Simulation summary

indium gallium oxide (amorphous, 2 In per 1 Ga), In atom (bonded to 6 O; 3.98 Å from the defect) at an O vacancy (charge +2; the missing O was bonded to 3 In and 1 Ga; nearest metals Ga at 1.8 Å, In at 2.1 Å, In at 2.1 Å, In at 2.6 Å and Ga at 3.8 Å)
functional: HSE06 on r2SCAN geometries
remark: such values missed their lab check, which had only other elements; a learned potential made the glass; includes a lasting rearrangement of the glass; the sign means little, as η is near 1
quadrupole coupling C_Q of ¹¹⁵In: -287 MHz

amorphous In-Ga-Zn oxide (In:Ga:Zn = 3:1:2), In atom (bonded to 6 O; to 5 O without the defect; 3.98 Å from the defect) at an O vacancy holding two H (charge +2; as one H on metal and a hydroxyl; the missing O was bonded to 4 In; nearest metals In at 2.1 Å, In at 2.3 Å, In at 2.3 Å, In at 2.6 Å and Ga at 3.5 Å)
functional: HSE06 on r2SCAN geometries
remark: such values missed their lab check, which had only other elements; a learned potential made the glass
quadrupole coupling C_Q of ¹¹⁵In: 134 MHz

amorphous In-Ga-Zn oxide (In:Ga:Zn = 2:1:3), In atom (with a share of the trapped electrons; neighbours O at 2.12, 2.14, 2.14 and 2.25 Å; nearest metal In at 3.18 Å; 2.01 Å from the defect) at an O vacancy (charge 0; the missing O was bonded to 3 In; nearest metals In at 1.9 Å, In at 2.0 Å, In at 2.6 Å, Ga at 2.7 Å and Ga at 3.2 Å)
functional: r2SCAN meta-GGA
remark: such values missed their lab check, which had only other elements; a learned potential made the glass; the sign means little, as η is near 1
quadrupole coupling C_Q of ¹¹⁵In: 74 MHz
field-gradient asymmetry η: 0.95

amorphous InGaZnO4 with a low mass density of 5.53 g cm⁻³, In atom (with a share of the trapped electrons; neighbours O at 2.11, 2.13, 2.38 and 2.56 Å; nearest metal In at 2.81 Å; 1.45 Å from the defect) at an O vacancy with one H 2.2 Å away (charge -1; as H on metal; the missing O was bonded to 2 In and 1 Ga; the metals nearest to the vacant site are In at 1.4 Å, In at 1.9 Å, Ga at 2.9 Å, Zn at 3.0 Å and Ga at 3.1 Å)
functional: r2SCAN meta-GGA
remark: such values missed their lab check, which had only other elements; a learned potential made the glass; it may ionize in a larger cell; metals trap two of the electrons, and in HSE06 such forms are almost never as stable as charge +1; the sign means little, as η is near 1
quadrupole coupling C_Q of ¹¹⁵In: 356 MHz
field-gradient asymmetry η: 0.99

amorphous In-Zn oxide (In:Zn = 1:1), In atom (bonded to 5 O at 2.03 to 2.18 Å), defect-free, quenched sample 5
functional: LAK on r2SCAN geometries
remark: such values missed their lab check, which had only other elements; a learned potential made the glass
quadrupole coupling C_Q of ¹¹⁵In: -155 MHz

amorphous In-Ga-Zn-O (In:Ga:Zn = 5:1:6), In atom (bonded to 6 O; 2.67 Å from the defect) at interstitial H (charge +1; as a hydroxyl; nearest metals Zn at 2.4 Å, Ga at 2.5 Å, In at 2.7 Å, In at 2.7 Å and In at 3.0 Å)
functional: LAK on r2SCAN geometries
remark: such values missed their lab check, which had only other elements; a learned potential made the glass; includes a lasting rearrangement of the glass
quadrupole coupling C_Q of ¹¹⁵In: 94 MHz

indium gallium oxide (amorphous, 3 In per 1 Ga), In atom (bonded to 6 O; to 5 O without the defect; 2.40 Å from the defect) at interstitial H (charge -1; as a hydroxyl; nearest metals Ga at 2.4 Å, In at 2.4 Å, In at 2.5 Å, In at 2.7 Å and In at 3.5 Å)
functional: LAK on r2SCAN geometries
remark: such values missed their lab check, which had only other elements; a learned potential made the glass; metals trap two of the electrons, and in HSE06 such forms are almost never as stable as charge +1; includes a lasting rearrangement of the glass
quadrupole coupling C_Q of ¹¹⁵In: 243 MHz

indium zinc oxide (amorphous, 5 In per 1 Zn), In atom (bonded to 6 O; 3.45 Å from the defect) at interstitial H (charge +1; as a hydroxyl; nearest metals In at 2.6 Å, In at 2.7 Å, In at 2.8 Å, In at 2.9 Å and In at 3.1 Å)
functional: HSE06 on r2SCAN geometries
remark: such values missed their lab check, which had only other elements; a learned potential made the glass
quadrupole coupling C_Q of ¹¹⁵In: 107 MHz

amorphous In-Ga-Zn-O (In:Ga:Zn = 2:1:1), In atom (bonded to 4 O and 1 H; to 6 O without the defect; 1.85 Å from the defect) at an O vacancy holding one H (charge -1; as H on metal; the missing O was bonded to 3 In and 1 Zn; nearest metals Zn at 1.7 Å, In at 1.9 Å, In at 2.0 Å, In at 2.4 Å and Ga at 3.7 Å)
functional: LAK on r2SCAN geometries
remark: such values missed their lab check, which had only other elements; a learned potential made the glass; it may ionize in a larger cell; metals trap two of the electrons, and in HSE06 such forms are almost never as stable as charge +1
quadrupole coupling C_Q of ¹¹⁵In: -105 MHz

amorphous In-Ga-Zn-O (In:Ga:Zn = 2:1:2), In atom (bonded to 6 O; 2.77 Å from the defect) at interstitial H (charge +1; as a hydroxyl; nearest metals Zn at 2.4 Å, In at 2.7 Å, In at 2.7 Å, In at 2.8 Å and Zn at 2.9 Å)
functional: r2SCAN meta-GGA
remark: such values missed their lab check, which had only other elements; a learned potential made the glass
quadrupole coupling C_Q of ¹¹⁵In: -323 MHz
field-gradient asymmetry η: 0.65

In2O3 in the amorphous phase, In atom (bonded to 6 O; 3.48 Å from the defect) at an O vacancy holding two H (charge +2; as one H on metal and a hydroxyl; the missing O was bonded to 4 In; nearest metals In at 2.1 Å, In at 2.1 Å, In at 2.4 Å, In at 2.6 Å and In at 3.5 Å)
functional: LAK on r2SCAN geometries
remark: such values missed their lab check, which had only other elements; a learned potential made the glass
quadrupole coupling C_Q of ¹¹⁵In: 129 MHz

amorphous In-Ga-Zn-O (In:Ga:Zn = 3:1:1), In atom (bonded to 5 O; 3.52 Å from the defect) at an O vacancy (charge +2; the missing O was bonded to 2 In and 1 Ga; nearest metals Ga at 2.1 Å, In at 2.2 Å, In at 2.3 Å, In at 3.1 Å and Zn at 3.4 Å)
functional: LAK on r2SCAN geometries
remark: such values missed their lab check, which had only other elements; a learned potential made the glass
quadrupole coupling C_Q of ¹¹⁵In: -238 MHz